{"compound": "Cd₂TeSe(112̄0) slab", "space_group": "R3m", "system": "top layer Cd₂TeSe, then Cd₂TeSe", "method": "r2SCAN+rVV10", "tensile surface stress averaged over directions [N/m]": 0.4}
{"compound": "YBiP₂O₈", "space_group": "I4̄m2", "system": "F substitutional on O (F_O), Wyckoff 8i, at 0.17 0 0.66 in direct coordinates", "method": "HSE", "remark": "further charges may be stable", "transition level above valence band (+1/-1) [eV]": 4.16, "transition level below conduction band (+1/-1) [eV]": 2.08}